Computed values

[r2SCAN] a-InGaZnO₄ obtained at a quenching rate of 270 K ps⁻¹, In atom (bonded to 6 O; 2.87 Å from the defect) at an O vacancy holding two H (charge +2; as one H on metal and a hydroxyl; the missing O was bonded to 2 In and 2 Zn; nearest metals Zn at 1.7 Å, Zn at 1.9 Å, In at 2.9 Å, In at 3.4 Å and Ga at 3.5 Å) (remark: not checked against measurements; a learned potential made the glass; includes a lasting rearrangement of the glass; without the cell's charged background, about 0.2 eV higher per unit of positive charge; with the core hole its sign may differ): initial-state In 1s core-level binding energy shift relative to the In average in the defect-free film = 0.12 eV, In 1s binding energy shift in the initial-state approximation, relative to the same atom without the defect = 0.37 eV